Crystal & Symmetry & Case & Functional & Surface energy σ [J/m^2] \\
\hline
antifluorite rubidium monoxide & - & (331) surface plane, Rb termination above O & r2SCAN+rVV10 & 0.3 \\
indium telluride chloride & P2$_{1}$/c & (110) surface plane, Cl termination above TeCl & r2SCAN+rVV10 & 0.2 \\
NbCoSi & Pnma & (001) surface, ending in Co over Si & DFT-r2SCAN & 3.0 \\
rhombohedral silver bismuth selenide & - & (10$\bar{1}$4) surface plane, AgBiSe$_{2}$ termination above AgBiSe$_{2}$ & DFT-r2SCAN & 0.3 \\
Zr3Cu & P4/mmm & (100) surface, ending in half a plane of Zr over ZrCu & DFT-r2SCAN & 2.0 \\
HgGeS & Pmmn & (012) surface, ending in S over Hg & r2SCAN+rVV10 & 0.3 \\
Zn2Mo3O8 & P63mc & (10-10) surface, ending in half a plane of O over O & r2SCAN+U & 1.9 \\
InN & F-43m & (100) surface, ending in half a plane of In over N & DFT-r2SCAN & 2.4 \\
Ca4 Mg1 S5 & Immm & (010) surface plane, Ca4 Mg1 S5 termination above Ca4 Mg1 S5 & DFT-r2SCAN & 0.5 \\
Au2 P4 Sr1 & Fddd & (001) surface plane, half a layer of Sr termination above AuP$_{2}$ & DFT-r2SCAN & 0.4 \\
CsCl-type SmCd & Pm$\bar{3}$m & (110) surface plane, SmCd termination above SmCd & DFT-r2SCAN & 0.9 \\
monoclinic magnesium tungstate & - & (110) surface plane, 2 O termination above MgW & DFT-r2SCAN & 1.0 \\